Calculated properties

| formula | space group | functional | remark | mixing energy relative to Cd2ZnTe3 and Cd2ZnS3 in the C2 structure [meV per atom] |
|---|---|---|---|---|
| Cd4Zn2Te3S3 | C2 | WC | doubtful: it includes the strain energy of another functional's geometry | 43.38 |